Computed values

Ti2Ni-type Hf2Rh, geometry optimized at the r²SCAN level by HSE06 + Boltzmann transport with a constant relaxation time (remark: the same calculation in r2SCAN missed its lab check on Hall coefficients for a constant mean free path; the mean Hall coefficient's sign depends on the scattering that is assumed; may not be converged) → ordinary weak-field Hall coefficient at 295 K (negative if electron-like) 1.07 ×10⁻¹⁰ m³/C
Al-doped antipolar orthorhombic Pbca ZrO2 with 18.8% Al on the cation sites and 4.69% charge-compensating O vacancies on the O sites, stress-free, Zr26Al6O61 SQS supercell, one configuration by r2SCAN+rVV10 → mean Bader charge of Al 2.59 e, mean Bader charge of Zr 2.68 e, mean Bader charge of O -1.40 e
rs-Al0.67Sc0.33N with 12.5 cation% In, stress-free, Al26Sc16In6N48 SQS supercell, one configuration by HSE06 on r2SCAN+rVV10 geometries (remark: this method missed its lab check) → computed band gap (counting any defect levels) 2.75 eV
the aqueous cleavage of the Ge-O bond of Ge(OH)3-OGeH3 (a cluster model of GeO2) by H3PO4, 3 further explicit waters, etchant at 1 mol/L, associative path by ωB97M-V/C-PCM//B3LYP-D4 (remark: this method missed its lab check) → Gibbs energy of the product complex relative to the separated reactants (25 °C) 18.4 kJ/mol
an 8-layer stack of BN in Ab Bc Ca Ab Bc Ca Ab Bc stacking, sites lettered from the bottom, anions in capitals by HSE06 on r2SCAN+rVV10 geometries (remark: not checked against measurements) → mean electrostatic potential at layer 8's atoms minus layer 7's (from the bottom) 92.1 mV
O2-for-Se substitution in a free-standing octahedral (1T) ZrSe2 monolayer by r2SCAN+rVV10 (remark: the same atoms are lower as another defect; such values missed their lab check) → transition level above valence band (+2/0) -0.69 eV, transition level below conduction band (+2/0) 1.53 eV, transition level relative to the vacuum level (+2/0) -6.68 eV, transition level above valence band (0/-2) 0.46 eV, transition level below conduction band (0/-2) 0.38 eV, transition level relative to the vacuum level (0/-2) -5.53 eV
missing O atom near the interface of amorphous Al2O3 with amorphous InGaZn4O7, 2.6 Å from interface 2 in a-InGaZn4O7, coordinated by 3 In by HSE06 (remark: one site in one model) → net spin moment (charge state +2) 0.00 μB, shortest distance across the vacancy, In-In (charge state +2) 3.30 Å
β-SiC, Fe substituting for Si, neutral charge state by HSE06 (partly with r2SCAN force constants) + T-matrix and Boltzmann transport (remark: the same calculation in r2SCAN missed its lab check; may not be converged in the phonon mesh; from a small supercell, whose images affect the defect strongly) → lattice thermal conductivity at 300 K (1e17 defects/cm³) 540 W/(m K), lattice thermal conductivity at 300 K (1e18 defects/cm³) 532 W/(m K), lattice thermal conductivity at 300 K (1e19 defects/cm³) 472 W/(m K), lattice thermal conductivity at 300 K (1e20 defects/cm³) 304 W/(m K), lattice thermal conductivity at 300 K (1e21 defects/cm³) 146 W/(m K)
the 180° domain wall on (010) in polar orthorhombic (Pca21) Hf0.750Ti0.250O2, with the tetragonal pattern reversed and the polar layers in register, which is locally Pbca, one random arrangement of 168 sites by PBEsol on r2SCAN+rVV10 geometries (remark: not checked against measurements) → wall energy -1 mJ/m², mean barrier for the wall to move one step, held flat (with oxygen crossing the cation plane) 209 mJ/m²
the gas-phase dissociation ClNO2⁻ (much stretched) → NO2 + Cl⁻ by ωB97M-V//ωB97X-D3(BJ) (remark: not checked against measurements) → dissociation energy at 0 K 0.43 eV
W at the [1-210](10-12) STGB in hcp Ru (tilt axis [1-210], boundary plane (10-12)), solute coverage of one atom per 0.69 nm² by PBEsol (remark: the same calculation in r2SCAN missed its lab check) → segregation energy from a substitutional site in bulk Ru (negative if bound) (most stable site) -0.25 eV
wurtzite AlN with 83.3% Ga on the cation sublattice, stress-free, Ga40Al8N48 SQS supercell, one configuration by r2SCAN+rVV10 (remark: this method missed its lab check) → electromechanical coupling kt² 2.0 %
hydroxyl-terminated α-Al2O3(0001) (15.3 μ-OH/nm²), band of the bend of OH bonded to two Al (mixed with the bend of OH bonded to two Al and Hf; the lower in wavenumber of 2 such; one mode per cell) at the reacting site after the step O-H* + HfCl4 → O-HfCl3* + HCl, cell area 1.4 nm² by r2SCAN+rVV10 (remark: the product may have lower forms) → share of the named motion in the band 67 %
am-InGaZnO4, O atom (of those within 4 Å) whose 1s level changes most at an O vacancy (charge +2) by LAK ΔSCF on r2SCAN geometries (remark: not checked against measurements; a learned potential made the glass; without the cell's charged background, about 0.2 eV higher per unit of positive charge; some sites include a lasting rearrangement of the glass) → core-level O 1s binding-energy shift (relative to its element's mean in the defect-free film, mean over 64 sites) 0.39 eV, core-level O 1s binding-energy shift (relative to its element's mean in the defect-free film, lowest of 64 sites) -0.64 eV, core-level O 1s binding-energy shift (relative to its element's mean in the defect-free film, highest of 64 sites) 1.27 eV, core-level O 1s binding-energy shift (relative to its element's mean in the defect-free film, mean over the 3 sites where it's bonded to 2 Ga and 2 Zn) 0.43 eV, core-level O 1s binding-energy shift (relative to its element's mean in the defect-free film, mean over the 4 sites where it's bonded to 2 In and 1 Ga) 0.25 eV, core-level O 1s binding-energy shift (relative to its element's mean in the defect-free film, mean over the 9 sites where it's bonded to 2 In, 1 Ga and 1 Zn) 0.44 eV
rocksalt-structured MgO/BeO superlattice with (110) interfaces, alternating layers 5 and 1 cation planes thick, mechanically free by HSE06 on r2SCAN+rVV10 geometries (remark: not checked against measurements) → energy relative to 0.833 rock-salt MgO + 0.167 wurtzite BeO 168.1 meV per formula unit
splitting of BH2OH* into co-products BH2* and OH* on the (111) face of molybdenum by RPBE//rev-vdW-DF2 (remark: not checked against measurements) → reaction energy (each species adsorbed separately) -0.52 eV
clean Ag(111), ordered monolayer of the phosphonic acid C4H11O3P (R-PO(OH)2 → RPO3H* + ½ H2, R = butyl), areal density 3.47 nm⁻², 1-molecule supercell by rev-vdW-DF2 (remark: this kind of calculation missed its lab check) → monolayer thickness (from the uncoated surface's top atom to the molecules', not counting H) 5.8 Å
Si3N4/Al0.25Ga0.75N stack with interfaces on the polar Al0.25Ga0.75N faces, N atom (bonded to 1 H at 1.04 Å, 2 Si at 1.78 to 1.89 Å and 1 Ga at 2.19 Å; 3.2 Å from the defect's centre; 1.5 Å into the amorphous Si3N4 from the interface at the metal face (0001) of Al0.25Ga0.75N) at interstitial H (charge +1; 1.5 Å into the amorphous Si3N4 from the interface at the metal face (0001) of Al0.25Ga0.75N) in a stack by HSE06 (remark: one small model of the interface) → intrinsic-atomic-orbital (IAO) charge of N (ground state) -0.91 e
amorphous SiO2 with 4.1 OH per nm², tetrakis(dimethylamido)hafnium adsorbed on a full inhibitor layer of trimethoxy(propyl)silane (bound by Si(nPr)(OMe)3 + H* → SiC5H13O2* + CH4O; 2.8 per nm²), less one molecule per cell,, 1.45 nm² cell, gas at 10 Pa by transition-state theory on optB88-vdW//r2SCAN+rVV10 (remark: not checked against measurements; one patch of a glass that a learned potential made; the slab has a lower form; with estimated vibrations) → log10 of the equilibrium fractional coverage by the intact molecule, ignoring reactions (250 °C) -4.1
wurtzite AlN with 12.5% Sr and 12.5% Zr on the cation sublattice, stress-free, Al36Sr6Zr6N48 SQS supercell, one configuration by r2SCAN → static permittivity perpendicular to c (at fixed strain) 10.37, static permittivity along c (at fixed strain) 12.35
the gas-phase ligand exchange SiCl4 + SiH2Cl2 → SiHCl3 + SiHCl3 by transition-state theory with Eckart tunneling on ωB97M-V//ωB97X-D3(BJ) (remark: not checked against measurements) → log10 of the reaction probability per collision (100 °C, high-pressure limit) -31.3, log10 of the reaction probability per collision (200 °C, high-pressure limit) -25.8, log10 of the reaction probability per collision (300 °C, high-pressure limit) -22.3, log10 of the reaction probability per collision (400 °C, high-pressure limit) -19.8
amorphous In-Ga-O with In:Ga = 1:5, Ga atom (neighbours O at 1.87, 1.87, 1.88 and 1.96 Å; nearest metal Ga at 2.92 Å; 3.53 Å from the defect) at an O vacancy holding one H (charge 0; as H on metal; the missing O was bonded to 3 Ga; nearest metals Ga at 1.7 Å, Ga at 1.8 Å, Ga at 2.2 Å, Ga at 3.4 Å and Ga at 3.5 Å) by LAK on r2SCAN geometries (remark: not checked against measurements; a learned potential made the glass; it may ionize in a larger cell; the isotropic part lacks core polarization; this form is never the stable one in HSE06) → isotropic ⁶⁹Ga hyperfine coupling 671 MHz, principal ⁶⁹Ga hyperfine value (smallest in size) 643 MHz, principal ⁶⁹Ga hyperfine value (middle in size) 646 MHz, principal ⁶⁹Ga hyperfine value (largest in size) 725 MHz
nonpolar o-phase (Pbcn) Hf0.5Zr0.5O2 (001) film with 4 layers of metal ions and vacuum on both sides, hkl relative to a 5.0 Å × 5.7 Å × 5.2 Å cell, alternating Hf and Zr cation planes, unpassivated by one-shot HSE06 on r2SCAN+rVV10 orbitals and geometries (remark: not checked against measurements) → surface energy (mean of both faces) 1.57 J/m², energy relative to the bulk monoclinic (P21/c) phase 773.9 meV per cation, energy of the crystal that it was cut from relative to the bulk monoclinic (P21/c) phase 82.6 meV per cation
an O vacancy near the interface of orthorhombic Hf0.5Zr0.5O2(100) on amorphous SiO2, 0.3 Å into the orthorhombic Hf0.5Zr0.5O2 from interface 1 by TASK (remark: one site in one model; shallow levels aren't counted) → stable charge with the Fermi level at the VBM of orthorhombic Hf0.5Zr0.5O2 2 e, stable charge with the Fermi level at the CBM of orthorhombic Hf0.5Zr0.5O2 -2 e
Hf2PbC MAX phase by LAK (remark: not checked against measurements) → ballistic conductance per area (across the (0001) plane) 0.259 ×10¹⁵ S/m², ballistic conductance per area (across the (10-10) plane) 0.675 ×10¹⁵ S/m², ballistic conductance per area (across the (11-20) plane) 0.681 ×10¹⁵ S/m², ballistic conductance per area (across the (10-11) plane) 0.668 ×10¹⁵ S/m², ballistic conductance per area (mean over all planes) 0.573 ×10¹⁵ S/m²
Nb(110) with 0.8 Cl per nm² on its terrace, etch step *NbCl + *Cl → NbCl2(g) (the Nb is an adatom, and takes Cl from the terrace), 1.23 nm² cell by r2SCAN+rVV10 (remark: the open-shell product is less sure) → zero-point correction to the reaction energy (to the separated products) -0.05 eV
gas-phase GaH⁺ production via e⁻ + GaH(NH3) → GaH⁺ + NH3 + 2e⁻ by r2SCAN-D4//ωB97X-D3(BJ) (remark: not checked against measurements) → thermochemical threshold energy at 0 K 8.81 eV
cubic GaP, N substituting for P, neutral charge state, defect density 1×10²⁰ cm⁻³ by HSE06 (partly with r2SCAN force constants) + T-matrix and Boltzmann transport (remark: the same calculation in r2SCAN missed its lab check) → lattice thermal conductivity at 300 K (with only the defect's mass change) 108 W/(m K), lattice thermal conductivity at 300 K (with only the defect's force-constant change) 85.5 W/(m K)
cubic InSb in F-43m, Ca_In at the (111) intrinsic stacking fault, -1 charge state, referenced to the corresponding bulk site on the energetically favored side of the polar fault by PBEsol on rescaled r2SCAN geometries (VASP) (remark: not checked against measurements; uncertain by about 0.005 eV from the potential step across the fault) → site energy (0.5 Å from the fault's middle towards the cation face, in hexagonal stacking) -0.088 eV, site energy (3.3 Å from the fault's middle towards the anion face, in hexagonal stacking) -0.063 eV
1212-type TlSr2CaCu2O7, geometry optimized at the r²SCAN level by r2SCAN + SOC + Boltzmann transport with a constant mean free path (remark: not checked against measurements) → transverse orbital magnetoresistance Δρ/ρ (averaged over three axes, with field times mean free path at 100 T nm) 0.80 %, transverse orbital magnetoresistance Δρ/ρ (averaged over three axes, with field times mean free path at 1000 T nm) 36 %, longitudinal orbital magnetoresistance Δρ/ρ (averaged over three axes, with field times mean free path at 100 T nm) 0.20 %, longitudinal orbital magnetoresistance Δρ/ρ (averaged over three axes, with field times mean free path at 1000 T nm) 9.9 %
B at an interstitial site in the Σ9(114)[1-10] symmetric tilt grain boundary of bcc W, GB doped with 1 B per 0.21 nm², tension along z (GB normal) at 0 K, ε_xx = ε_yy = 0, 34-site bicrystal, min. width 4.5 Å, inter-GB distance 13 Å, ε_zz referred to the undoped bicrystal length, σ_zz > 0 for tension by RPBE → normal stress (at 0% strain) -4.5 GPa, normal stress (at 3% strain) 8.5 GPa, normal stress (at 6% strain) 19.2 GPa, normal stress (at 9% strain) 27.5 GPa, normal stress (at 12% strain) 33.5 GPa, normal stress (at 15% strain) 37.8 GPa
Si0.5Ge0.5(100)-(2×1), with one H on each dimer atom, etch step (*Si)2SiF2 + HF(g) → (*Si)SiF3 + *SiH (HF breaking the Si-Si back bond; once the site has reacted with 1 HF), at the Si that starts bonded to F at 1.60, F at 1.61, Si at 2.34 and Si at 2.35 Å, whose 2.35 Å bond breaks, 1.22 nm² cell by transition-state theory on HSE06-D3(BJ)//r2SCAN+rVV10 (remark: r2SCAN+rVV10 missed its lab check on barriers; a lower path may exist; one random arrangement of the alloy) → log10 of the rate of crossing the barrier in s⁻¹ (from the gas at 1 Torr, per free site, 25 °C) -20.3, log10 of the rate of crossing the barrier in s⁻¹ (from the gas at 1 Torr, per free site, 250 °C) -10.3, log10 of the rate of crossing the barrier in s⁻¹ (from the gas at 1 Torr, per free site, 600 °C) -4.9, log10 of the rate constant of crossing the barrier in s⁻¹ (from the adsorbed state, 25 °C) -14.8, log10 of the rate constant of crossing the barrier in s⁻¹ (from the adsorbed state, 250 °C) -3.3